Calculated properties

r²SCAN+rVV10 predicts that Ga3Al in Cm (wavelength: 633, thickness: 10) has a metric chroma (C*) of 7, a solar absorptance of a flat surface of 32 %, a visible light transmittance of a 10 nm thick film of 7 % and a hyperbolic bandwidth of 0.00 eV.

r²SCAN gives orthorhombic LiB$_6$C in Amm2 an energy above the lowest-energy combination of other phases of -35 meV/atom.

r²SCAN gives Li4ZnTeO6 in C2 an electron effective mass of 0.59 mₑ.

HSE predicts that NaSrP in Pnma has a computed E$_{gap}$ of 2.11 eV.

r²SCAN+rVV10, from the Fermi surface predicts that hexagonal Lu$_4$GeC$_2$Sb in P$\bar{6}$m2 has a mean free-carrier plasma frequency ω$_{pl}$ of 4.84 eV.

the Wannier-Mott model (on r²SCAN's masses and permittivity) predicts that beta-LiAsSe$_2$ has an exciton radius in the hydrogenic Wannier-Mott model of 20.6 Å and a Wannier-Mott exciton binding energy of 0.038 eV.

r²SCAN gives triclinic CaSr$_3$Si$_2$S$_8$ in P1 a computed E$_{gap}$ of 3.54 eV.

r²SCAN gives monoclinic AgCs$_2$GeCl$_5$ in C2/m a mean atomic volume of 31.8 Å³/atom.

optB88-vdW gives monoclinic GeBrCl in Pc a theoretical density of 3.65 g/cc.

GGA-PBEsol predicts that tetragonal zinc thioaluminate (ZnAl$_2$S$_4$) in I$\bar{4}$ has a net spin moment of 0.00 μ_B/atom.

r²SCAN+D4, averaged at 300 K gives trigonal GST (Ge$_2$Sb$_2$Te$_5$) in P3m1 a mean hole effective mass m$_h$* of 0.16 mₑ.

r²SCAN, from the Fermi surface gives hexagonal Hf$_2$SeS in P$\bar{6}$m2 a mean free-carrier plasma frequency ω$_{pl}$ of 1.02 eV.